At the PBEsol level, the band of the Si-H stretch of SiH bonded to three Si (one mode per cell) at the reacting site after the step SiH2Cl2(g) → SiHCl2* + H* (at an adatom and the nearest rest atom (bare Si and bare Si)) on clean Si(111)(2×2) with adatoms (1.5 nm² cell) (remark: not checked against measurements; the product may have lower forms; rough, from few k-points) shows an infrared intensity (per cell, summed over both in-plane directions) of 0.4 km/mol.